| crystal | case | method | remark | result |
|---|---|---|---|---|
| C on O's site with added H near the interface of amorphous SiO2 on amorphous InGaZnO4 | 1.2 Å into the amorphous SiO2 from interface 1 | HSE06 hybrid DFT | one site in one model; one charge is only metastable; the passivant doesn't stay bonded at the defect; a nearby site is lower; a lower state of another sort isn't counted; includes a wider rearrangement of the stack; an unsure charge correction; its depth differs with its charge; this method missed its lab check | (+3/+2) charge transition level above the a-InGaZnO4 VBM 3.44 eV |
| W substituting for Ga, with F added, near the a-HfO2/a-InGaZnO4 interface | 1.4 Å into the amorphous InGaZnO4 from interface 1 | HSE06 hybrid DFT | one site in one model; one charge is only metastable; the glass itself may hold the carrier; includes a wider rearrangement of the stack; not checked against measurements | (+2/+1) charge transition level above the a-InGaZnO4 VBM 3.19 eV |
| N_O point defect close to the interface of amorphous Al2O3 on amorphous InGaZnO4 | 5.2 Å into the amorphous Al2O3 from interface 2, at a site bonded to 3 Al | HISS | one site in one model; a metastable level in HSE06; includes a wider rearrangement of the stack; not converged with the cell's size; the same calculation in HSE06 missed its lab check | (+2/+1) charge transition level above the a-InGaZnO4 VBM 2.79 eV; (+1/0) charge transition level above the a-InGaZnO4 VBM 2.59 eV |